First-principles data

threefold vacancy beside Sn and Sr in HfO2, 3 nm on 2.6 nm of SiO2
functional: HSE06
binding energy (BE): 2.71 eV